First-principles data

bare β-Si3N4 (0001) surface, surface N atom (bonded to 2 Si, and to Ru of the adsorbate; 0.2 Å below the adsorbate-free surface's top heavy atom) beside intact adsorbed Ru(EtCp)2, coverage 0.67 per nm²
functional: r²SCAN ΔSCF on r²SCAN+rVV10 geometries
remark: its lab check passed, but had no case like this; the surface is metastable, as it has a lower form; partly dissociated, with a bond stretched by over 18%
N 1s BE (vs. E_vac of the adsorbate-free surface, one-point calibration to experiment): 402.61 eV
N 1s binding energy shift relative to the substrate peak: -0.02 eV
ΔBE_initial(N 1s) vs. substrate peak: 0.51 eV
final-state term of ΔEB(N 1s) relative to the substrate peak: -0.53 eV

hydroxylated monoclinic HfO2(001), with 7.6 bridging OH per nm², N atom (in C11H24HfN3; bonded to H, 2 C and Hf; donating an H bond to O) of reacted HfCp(NMe2)3 (turned into C11H24HfN3 (with H from the slab, on Hf and O)), coverage 0.95 per nm²
functional: HSE06 ΔSCF on r²SCAN+rVV10 geometries
remark: its lab check passed, but had no case like this; other products may be lower
N 1s BE (vs. E_vac of the adsorbate-free surface, one-point calibration to experiment): 405.05 eV